The (100) surface of TiCrO4 (Cmmm) (12.7 Å film) was studied in optB88-vdW, where its magnetic moment equals 0.3 μB per atom.
Within rev-vdW-DF2, an atomically thin sheet of MnFeCl4 (C2/m) (2L) is found to have a magnetic moment of 1.5 μB per atom.
Within revPBE, a (0001) slab of CoCu2 (P-3m1) (film thickness 6.3 Å) is found to have a magnetic moment of 0.5 μB per atom.
Within r²SCAN, Ba2NbRuO6 (Fm-3m) is found to have a magnetic moment of 0.1 μB per atom.
Within PBEsol, K4Na2MnCl8 (I4/mmm) is found to have a magnetic moment of 0.3 μB per atom.
Within revPBE, a film with its surfaces parallel to the (110) planes of CoTi (thickness: approx. 8 Å) is found to have a magnetic moment of 0.1 μB per atom.
ferric chloride (P312) was studied in PBEsol, where its magnetic moment equals 1.2 μB per atom.
A (11-20) slab of AuFeSe2 (R3m) (film thickness 6.2 Å) was studied in PBE (remark: doubtful: the cells may differ in a second way, such as a distortion that only some of them made, so their differences needn't come from the stated change), where its magnetic moment equals 0.7 μB per atom.
Within PBE, a (110) slab of Ni2MnFe (P4/mmm) (film thickness 7.4 Å) (remark: doubtful) is found to have a magnetic moment of 2.0 μB per atom.
Within vdW-DF-cx, an atomically thin sheet of vanadium diselenide (P-3m1) (4L) (remark: not the ground state) is found to have a magnetic moment of 0.2 μB per atom.
A (10-10) slab of TiCrSb2 (P-3m1) (film thickness 3.5 Å) was studied in PBEsol (remark: doubtful), where its magnetic moment equals 0.6 μB per atom.
Within PBEsol, a (100) slab of manganese arsenide (Pnma) (film thickness 8.1 Å) is found to have a magnetic moment of 1.3 μB per atom.
Within PBE, WMnCo2P2 (Pmn21) is found to have a magnetic moment of 0.5 μB per atom.
Within PBE, a (0001) slab of MgCuO3 (R-3) (film thickness 18.2 Å) is found to have a magnetic moment of 0.2 μB per atom.
Within PBE, a (111) slab of Co3Au (Pm-3m) (film thickness 8.4 Å) is found to have a magnetic moment of 1.3 μB per atom.
RuNi2Cu2 (C2/m) was studied in PBEsol, where its magnetic moment equals 0.4 μB per atom.